Simulation summary

Sn₄AsSeS₂ in P2/m, No. 10, Br dopant on a S site (site 1 of 2), 1-in-8 replacement by rev-vdW-DF2 (remark: doubtful: it includes the strain energy of another functional's geometry) => ΔE_sub -0.2 eV
Bi₂La₇SbN₂ in I4/mmm, No. 139, As dopant on a Bi site, 1-in-4 replacement by r2SCAN meta-GGA => ΔE_sub -0.3 eV
cubic ZnTe, C dopant on a Zn site, 1-in-16 replacement by DFT (PBEsol) => ΔE_sub 5.4 eV
WTa₂ in C2/m, No. 12, Nb dopant on a W site, 1-in-12 replacement by WC (remark: doubtful: it includes the strain energy of another functional's geometry) => ΔE_sub 0.2 eV
TiNbCN in I41md, Sb substituting for Nb, 1 in 8 by r2SCAN meta-GGA => ΔE_sub 6.5 eV
FeY₄Ge₈ in Pmm2, No. 25, Si dopant on a Ge site (site 1 of 8), 1-in-16 replacement by r2SCAN+rVV10 (remark: doubtful: it includes the strain energy of another functional's geometry) => ΔE_sub 0.3 eV
GaPd₃Sr₂Ge₄ in C222, No. 21, Ca dopant on a Sr site, 1-in-6 replacement by PET-OMAD-S (machine-learned potential) => ΔE_sub 0.1 eV
Nb₃ZrN₄ in P6̄m2, No. 187, P dopant on a N site (next to 6 Nb), 1-in-16 replacement by r2SCAN meta-GGA => ΔE_sub 3.3 eV
HfTi2Ni2Si3 in Pm, Cu substituting for Ni (5-fold site), 1 in 8 by HSE06 hybrid DFT => ΔE_sub 1.0 eV
CaRu2As2 in I4/mmm, Sn substituting for As, 1 in 10 by DFT (PBEsol) => ΔE_sub 1.0 eV
MgMo2Si2 in P4/mbm, Ta substituting for Mo, 1 in 12 by HSE06 hybrid DFT => ΔE_sub 0.2 eV
Na₂KPO₃S in Cm, No. 8, Cl dopant on a S site, 1-in-4 replacement by DFT (PBEsol) => ΔE_sub 0.8 eV